Compound	Case	Method	Remark	O 1s BE shift (initial state only) vs. mean O BE of the defect-free film [eV]	Change in the atom's initial-state O 1s binding energy on introducing the defect [eV]
low-density non-crystalline InGaZnO4 (mass density 5.53 g/cm³)	O atom (neighbours Ga at 1.84 Å (which has 4 O), Zn at 2.04 Å (5 O), In at 2.15 Å (5 O), In at 2.50 Å (5 O); 2.38 Å from the defect) at an O vacancy holding one H (charge +1; as H on metal; the missing O was bonded to 3 Ga and 1 Zn; nearest metals Ga at 2.1 Å, Zn at 2.2 Å, Ga at 2.4 Å, Ga at 2.5 Å and Ga at 3.1 Å)	DFT-r2SCAN	not checked against measurements; a learned potential made the glass; the structure isn't a minimum in HSE06; without the cell's charged background, about 0.2 eV higher per unit of positive charge; with the core hole its sign may differ	0.34	0.75